First-principles data

A neutral Sc vacancy (site 2 of 4) in YScN2 (Pmm2) (32-atom cell) was studied in HSE06 (remark: doubtful: the moment doesn't fit the electron count, so bands are partly filled on this k-mesh), where its computed widest gap near the Fermi level equals 0.584 eV, its computed gap between filled and empty levels equals 0.000 eV, its net spin moment of the cell equals 1.75 μB and its largest spin moment on one atom equals 0.379 μB.
Within HISS, the (110) facet of Ta₈Nb₃ intermetallic (C2/m) (slab thickness = 8.9 Å) is found to have a density of states within about 0.2 eV of the Fermi level of 0.871 states/eV per atom.
Within HSE06, the (110) surface of Hf4ZrC2N3 (I4mm) (4.6 Å film) is found to have a density of states within about 0.2 eV of the Fermi level of 0.321 states/eV per atom.
Within r²SCAN, Ca₃MgO₈ (calcium magnesium oxide) (R3̄) is found to have a hole mass (harmonic mean over directions) of 1.941 m_e and an energy of mixing from MgO2 and CaO2 in the Pa-3 structure of 22.85 meV/atom.